First-principles data

## interstitial K in amorphous Si2N2O, q = +1 e, averaged over the simulation cells
RPA on r2SCAN's orbitals results
remark: not checked against measurements; a learned potential made the glass; the guest binds to a flaw of the glass in some cells; from 1 of 3 cells
Em − Em(r2SCAN) for migration 10 Å from the lowest site: -0.01 eV

## single Li impurity atom in low-density glassy SiO2, q = +1 e, averaged over the simulation cells
RPA on r2SCAN's orbitals results
remark: not checked against measurements; the glass is a bond-switching model; from 1 of 2 cells
Em − Em(r2SCAN) for migration 10 Å from the lowest site: 0.03 eV

## interstitial Al in amorphous Ta2O5, q = +3 e, averaged over the simulation cells
RPA on r2SCAN's orbitals results
remark: not checked against measurements; a learned potential made the glass; a lower path may be missing; from 1 of 3 cells
Em − Em(r2SCAN) for migration 10 Å from the lowest site: 0.06 eV

## amorphous SiBCN with 8% H and one added K atom, q = +1 e, averaged over the simulation cells
RPA on r2SCAN's orbitals results
remark: not checked against measurements; the glass is a bond-switching model; the guest binds to a flaw of the glass in some cells; from 1 of 3 cells
Em − Em(r2SCAN) for migration 10 Å from the lowest site: -0.04 eV